DFT results

[r2SCAN] CoFe5O8 (cobalt iron oxide) [R-3m, rhombohedral]: density = 5.35 g/cm³, energy above competing phases = -5 meV/atom, cohesive energy = 5.23 eV/atom, states at Fermi level = 0.31 per eV per atom
[r2SCAN] intermetallic HfTiFe4 [F-43m, cubic]: density = 8.96 g/cm³, energy above competing phases = -3 meV/atom, cohesive energy = 5.19 eV/atom, states at Fermi level = 0.59 per eV per atom